First-principles data

r²SCAN+rVV10 run on CrMn2SbS6 (space group No. 2) finished: total magnetic moment per atom = 0.00 μB/atom
r²SCAN+U run on RuCo2Sr3O9 (space group No. 5) (remark: the magnetic order is undecided) finished: total magnetic moment per atom = 0.00 μB/atom
r2SCAN run on Ag3B2 (space group No. 14) finished: total magnetic moment per atom = 0.00 μB/atom
r²SCAN+rVV10 run on VNb2S4 (space group No. 162) (remark: the magnetic order is undecided) finished: total magnetic moment per atom = 0.14 μB/atom
r2SCAN run on Mg4Y2C3Se (space group No. 14) finished: total magnetic moment per atom = 0.00 μB/atom
r²SCAN+rVV10 run on In5Sb6 (space group P-3m1) finished: total magnetic moment per atom = 0.00 μB/atom
r2SCAN run on Be3NiO (space group No. 115) (remark: the magnetic order is undecided) finished: total magnetic moment per atom = 0.09 μB/atom
r²SCAN+U run on Co2Ca3O5 (space group No. 31) finished: total magnetic moment per atom = 0.00 μB/atom
r2SCAN run on Mo2TaN3 (space group No. 156) finished: total magnetic moment per atom = 0.00 μB/atom
r2SCAN run on Be2Cd3O5 (space group No. 136) finished: total magnetic moment per atom = 0.00 μB/atom
r²SCAN+rVV10 run on ZrNSe (space group No. 11) finished: total magnetic moment per atom = 0.00 μB/atom
r²SCAN+rVV10 run on YIF8 (space group No. 4) finished: total magnetic moment per atom = 0.00 μB/atom
r²SCAN+rVV10 run on WBaC2 (space group No. 14) finished: total magnetic moment per atom = 0.00 μB/atom
r²SCAN+U run on FeNi6O7 (space group No. 5) finished: total magnetic moment per atom = 0.00 μB/atom
r²SCAN+U run on CrFe2AgOF8 (space group No. 62) finished: total magnetic moment per atom = 0.00 μB/atom
r2SCAN run on Sn2MoNb (space group No. 4) finished: total magnetic moment per atom = 0.00 μB/atom
r2SCAN run on La3Ca2Ge5 (space group No. 63) (remark: the magnetic order is undecided) finished: total magnetic moment per atom = 0.02 μB/atom
r²SCAN+U run on TiMnCu2O6 (space group No. 1) finished: total magnetic moment per atom = 0.50 μB/atom
r2SCAN run on ZnSiO3 (space group No. 19) finished: total magnetic moment per atom = 0.00 μB/atom
r2SCAN run on ZrFe4Be8 (space group I4/mmm) finished: total magnetic moment per atom = 0.61 μB/atom
r2SCAN run on MgLaSi2 (space group No. 164) finished: total magnetic moment per atom = 0.00 μB/atom
r2SCAN run on MgGa2O2 (space group C2/m) finished: total magnetic moment per atom = 0.00 μB/atom
r2SCAN run on GaNaH4 (space group No. 88) finished: total magnetic moment per atom = 0.00 μB/atom
r2SCAN run on Fe3Ge2 (space group No. 187) finished: total magnetic moment per atom = 1.40 μB/atom; vs lab value: Fe1.5Ge (alloy, Ni2In type, P63/mmc): saturation moment per atom = 0.84 μB
r2SCAN run on Al3MnGe (space group No. 216) (remark: the magnetic order is undecided) finished: total magnetic moment per atom = 0.17 μB/atom
r2SCAN run on ZrKRb2SeIF4 (space group No. 107) finished: total magnetic moment per atom = 0.00 μB/atom
r2SCAN run on ZrAgO3 (space group No. 4) finished: total magnetic moment per atom = 0.00 μB/atom
r2SCAN run on La2YCuO5 (space group C2/m) finished: total magnetic moment per atom = 0.00 μB/atom
r2SCAN run on ScPtTmO5 (space group No. 8) (remark: 4f moments left out) finished: total magnetic moment per atom = 0.00 μB/atom
r2SCAN run on CrHfP (space group No. 62) finished: total magnetic moment per atom = 0.00 μB/atom
r2SCAN run on Al2CoMn (space group No. 123) finished: total magnetic moment per atom = 0.50 μB/atom
r²SCAN+rVV10 run on CoSb2Te5 (space group No. 147) finished: total magnetic moment per atom = 0.00 μB/atom